DFT results

β-gallium oxide, vacancy on Ga's site, q = -3 defect on the Ga(oct) site, excl. free-carrier scattering, directional avg.; PBEsol (partly with r2SCAN force constants) + T-matrix and Boltzmann transport (remark: the same calculation in r2SCAN missed its lab check on dopants that give free carriers; the defect's scattering is probably a little low; a lower structure may have been missed; this charge state may not be the stable one); lattice thermal conductivity at 300 K (1e17 defects/cm³): 17.0 W/(m K); lattice thermal conductivity at 300 K (1e18 defects/cm³): 16.9 W/(m K); lattice thermal conductivity at 300 K (1e19 defects/cm³): 16.3 W/(m K); lattice thermal conductivity at 300 K (1e20 defects/cm³): 12.6 W/(m K); lattice thermal conductivity at 300 K (1e21 defects/cm³): 6.10 W/(m K)
3C-silicon carbide, scandium incorporated on the carbon sublattice (ScC), charge state +3, off-site Sc (interstitial–vacancy-like), free-carrier scattering neglected, defect concentration 1×10²⁰ cm⁻³; r2SCAN + T-matrix and Boltzmann transport (remark: this method missed its lab check on dopants that give free carriers; rough, as an atom is too loosely held to be harmonic); lattice thermal conductivity at 300 K (with only the defect's mass change): 316 W/(m K)
MgO (magnesium oxide) in Fm-3m, cerium incorporated on the magnesium sublattice (CeMg), 1E20 defects/cc, defect charge +2, free-carrier scattering off; PBEsol (partly with r2SCAN force constants) + T-matrix and Boltzmann transport (remark: the same calculation in r2SCAN missed its lab check on dopants that give free carriers; the defect's scattering is probably a little low); lattice thermal conductivity at 300 K (free paths limited by boundaries to 20 nm): 15.0 W/(m K); lattice thermal conductivity at 300 K (free paths limited by boundaries to 100 nm): 21.8 W/(m K); lattice thermal conductivity at 300 K (free paths limited by boundaries to 1000 nm): 27.8 W/(m K)
diamond cubic silicon in Fd-3m, substitutional oxygen dopant (OSi), charge state 0, optimized geometry with off-center O, similar to an interstitial-vacancy complex; PBEsol (partly with r2SCAN force constants) + T-matrix and Boltzmann transport (remark: the same calculation in r2SCAN missed its lab check; rough, as it's largely extrapolated to long waves; from a small supercell, whose images affect the defect strongly); lattice thermal conductivity at 300 K (1e21 defects/cm³): 12.8 W/(m K)